DFT results

Q: What does PET-OMat-S (machine-learned potential) give for Ca2Fe2Ga2C (C2/m)?
A: The Hill shear modulus is 23.93 GPa, the isotropic Young's modulus in the Voigt–Reuss–Hill (VRH) scheme is 63.32 GPa, the polycrystalline Poisson's ratio ν (Hill average) is 0.323, the v_L (polycrystal) is 4.431 km s⁻¹, the transverse elastic wave velocity in the polycrystal is 2.266 km s⁻¹ and the Debye temperature derived from elastic moduli is 291.2 K.

Q: What does PBEsol give for InAl3N4 (R3m)?
A: The Hill shear modulus is 91.86 GPa, the isotropic Young's modulus in the Voigt–Reuss–Hill (VRH) scheme is 235.4 GPa, the elastic modulus C11 is 326.7 GPa, the elastic modulus C12 is 110.0 GPa and the elastic modulus C13 is 87.06 GPa.

Task: estimate the MACE-MPA-0 (machine-learned potential) result for Pb3SnCd2Te6 (No. 164) (P-3m1 order with 17% unlike pairs).
Answer: Hill shear modulus 14.65 GPa, isotropic Young's modulus in the Voigt–Reuss–Hill (VRH) scheme 39.27 GPa, frequency of the highest optical mode at Γ in the computed cell 128.9 cm-1, energy relative to the P3m1 ordering 0.051 meV atom⁻¹, polycrystalline Poisson's ratio ν (Hill average) 0.340 and v_L (polycrystal) 2.871 km s⁻¹

Task: estimate the MACE-MPA-0 (machine-learned potential) result for La2ZnPtO6 (C2/m).
Answer: Hill shear modulus 31.21 GPa, isotropic Young's modulus in the Voigt–Reuss–Hill (VRH) scheme 87.11 GPa, ΔE relative to P21/c 18.80 meV atom⁻¹, polycrystalline Poisson's ratio ν (Hill average) 0.396, v_L (polycrystal) 4.729 km s⁻¹ and transverse elastic wave velocity in the polycrystal 1.965 km s⁻¹

Q: What does PET-OMAD-S (machine-learned potential) give for Li2GeSe3 (Cc)?
A: The Hill shear modulus is 8.26 GPa, the isotropic Young's modulus in the Voigt–Reuss–Hill (VRH) scheme is 22.59 GPa, the polycrystalline Poisson's ratio ν (Hill average) is 0.367, the v_L (polycrystal) is 3.197 km s⁻¹, the transverse elastic wave velocity in the polycrystal is 1.463 km s⁻¹ and the Debye temperature derived from elastic moduli is 172.1 K.

Q: What does MACE-MPA-0 (machine-learned potential) give for Ti4CuAl (P4/mmm)?
A: The Hill shear modulus is 46.70 GPa, the isotropic Young's modulus in the Voigt–Reuss–Hill (VRH) scheme is 124.8 GPa, the elastic modulus C11 is 189.8 GPa, the elastic modulus C12 is 70.05 GPa, the elastic modulus C13 is 116.4 GPa and the elastic modulus C33 is 156.4 GPa.

Q: What does MACE-MPA-0 (machine-learned potential) give for ScIrPdB2 (No. 119)?
A: The Hill shear modulus is 77.29 GPa, the isotropic Young's modulus in the Voigt–Reuss–Hill (VRH) scheme is 205.1 GPa, the elastic modulus C11 is 277.8 GPa, the elastic modulus C12 is 177.0 GPa, the elastic modulus C13 is 151.5 GPa and the elastic modulus C33 is 264.7 GPa.

Q: What does PBEsol give for SnHgS2 (No. 164)?
A: The Hill shear modulus is 13.92 GPa, the isotropic Young's modulus in the Voigt–Reuss–Hill (VRH) scheme is 34.96 GPa, the elastic modulus C11 is 84.57 GPa, the elastic modulus C12 is 23.69 GPa, the elastic modulus C13 is 7.75 GPa and the elastic modulus C33 is 20.66 GPa.

Q: What does SevenNet-l3i5 (machine-learned potential) give for ordered YAs0.5Sb0.5 (No. 166)?
A: The Hill shear modulus is 32.84 GPa, the isotropic Young's modulus in the Voigt–Reuss–Hill (VRH) scheme is 84.79 GPa, the elastic modulus C11 is 106.9 GPa, the elastic modulus C12 is 39.02 GPa, the elastic modulus C13 is 54.74 GPa and the elastic modulus C33 is 97.78 GPa.

Task: estimate the PET-MAD-S 1.6 (machine-learned potential) result for Rb2K2AgAuAs2 (No. 6).
Answer: Hill shear modulus 8.92 GPa, isotropic Young's modulus in the Voigt–Reuss–Hill (VRH) scheme 23.50 GPa, polycrystalline Poisson's ratio ν (Hill average) 0.316, v_L (polycrystal) 2.666 km s⁻¹, transverse elastic wave velocity in the polycrystal 1.382 km s⁻¹ and Debye temperature derived from elastic moduli 146.2 K

Task: estimate the Stillinger-Weber (force field) result for ordered Cd0.6Zn0.4Se0.6Te0.4 (No. 8).
Answer: Hill shear modulus 27.25 GPa, isotropic Young's modulus in the Voigt–Reuss–Hill (VRH) scheme 70.32 GPa, polycrystalline Poisson's ratio ν (Hill average) 0.290, v_L (polycrystal) 4.018 km s⁻¹, transverse elastic wave velocity in the polycrystal 2.184 km s⁻¹ and Debye temperature derived from elastic moduli 239.2 K

Task: estimate the SevenNet-0 (machine-learned potential) result for Sc2GeTe4 (No. 227).
Answer: Hill shear modulus 7.29 GPa, isotropic Young's modulus in the Voigt–Reuss–Hill (VRH) scheme 20.51 GPa, elastic modulus C11 43.15 GPa, elastic modulus C12 33.72 GPa, elastic modulus C44 9.76 GPa and polycrystalline Poisson's ratio ν (Hill average) 0.407